Formula & Case & Functional & Remark & Maximum energy along the proposed reaction path, relative to the gas-phase reactant [eV] \\
\hline
the reaction Co(CH2CHCH2)(CO)3* → Co(CH2CHCH2)(CO)2* + CO* on Co/Si-terminated CoSi(100) precovered with 20.5 Co per nm² & 1.56 nm² cell & optB88-vdW//rev-vdW-DF2 & the same calculation in rev-vdW-DF2 missed its lab check on clean surfaces' barriers; the barrier may be far too high, as the top wasn't joined to the reactant; no saddle, as the path falls straight to the products & -3.54 \\
SiH2Cl2* dissociation into SiHCl2* and H* on Si-terminated NbSi2(10-12) with 16.3 preadsorbed F atoms per nm² & 1.53 nm² of surface per periodic cell & r²SCAN+rVV10//rev-vdW-DF2 & the same calculation in rev-vdW-DF2 missed its lab check on clean surfaces' barriers; the layer has a lower arrangement that the search missed; the surface itself rearranges; counts from the reactant's rearranged layer; may include a further rebuilding of the surface; no saddle, and the path may rise further & 1.07 \\